formula  space group  system  functional  remark  result
CoCu3  Cmmm  -  PET-OMat-S (machine-learned potential)  -  formation energy from the elements 0.1 eV per atom
Cd$_{4}$S$_{2}$SeTe  No. 25  -  rev-vdW-DF2  -  formation energy from the elements -0.4 eV per atom
Ga$_{2}$AlAs$_{3}$  No. 119  -  GLLB-SC  -  calculated minimum direct energy gap 1.612 eV
Ba$_{3}$HfTiO$_{7}$  No. 107  constrained to the Sr$_{3}$HfTiO$_{7}$ lattice  r2SCAN  -  mean NN distance 2.131 Å; average Ba-site bond length (first coordination sphere) 2.784 Å
Heusler MnRu2Si  Fm-3m  +1.5% biaxial strain in the (001) plane  RPBE  -  DOS near E$_{F}$ (about ±0.2 eV) 0.578 states/eV per atom; mean Fermi velocity ⟨v$_{F}$⟩ 2.952 10⁵ m/s; spin polarization near the Fermi level 95.47 %; maximum site-projected spin moment 2.842 Bohr magnetons
η2-AlCu  No. 12  -  PBE  -  DOS near E$_{F}$ (about ±0.2 eV) 0.216 states/eV per atom
Hf$_{3}$P$_{4}$  No. 220  -  PET-OMat-S (machine-learned potential)  -  G$_{VRH}$ 61.09 GPa; Young's modulus (Voigt–Reuss–Hill average) 158.7 GPa; elastic tensor component C$_{11}$ 219.1 GPa; elastic tensor component C$_{12}$ 87.60 GPa; elastic tensor component C$_{44}$ 58.18 GPa; Hill-averaged Poisson ratio 0.299
PtSeTe  No. 156  external pressure of 2 GPa  optB88-vdW  -  N(E$_{F}$) 0.348 states/eV per atom
Ti6ZnSn  P-6m2  -  PBEsol  -  unit-cell parameter a 5.718 Å; unit cell dimension c 4.671 Å; ρ 5.918 g/cm3; mean NN distance 2.850 Å; minimum first-shell distance around Ti 2.838 Å; largest Ti–ligand distance in the first coordination shell 2.879 Å
InAl$_{3}$N$_{4}$  No. 156  ε$_{biax}$ = -1% in the (0001) plane  PBEsol  -  unit-cell parameter a 3.175 Å; unit cell dimension c 21.04 Å; ρ 4.552 g/cm3; mean NN distance 1.910 Å; minimum first-shell distance around Al 1.869 Å; largest Al–ligand distance in the first coordination shell 1.926 Å
orthorhombic TbCo2Ni3  Cmmm, No. 65  +2% biaxial strain in the (100) plane, other dimensions held  PBEsol  -  net magnetization 1.6 μ_B/atom
GaAl$_{3}$N$_{4}$  No. 8  -  r2SCAN  -  unit-cell parameter a 10.08 Å; lattice parameter b 6.249 Å; unit cell dimension c 7.393 Å; ρ 4.030 g/cm3; mean NN distance 1.893 Å; lattice angle β of the conventional cell 133.0 deg
In$_{3}$GaS$_{4}$  -  free-standing 2D crystal, under an in-plane biaxial strain of +0.5%  PBEsol  doubtful  minimum first-shell distance around Ga 2.356 Å
ScCrGe  No. 62  -  PBE  -  unit-cell parameter a 6.705 Å; lattice parameter b 3.825 Å; unit cell dimension c 7.889 Å
Mg$_{4}$Ni$_{3}$  No. 12  -  PBEsol  -  formation energy from the elements 0.0 eV per atom
Cs$_{4}$ZnHgCl$_{8}$  No. 6  -  r²SCAN+rVV10  -  average electron effective mass 0.87 m₀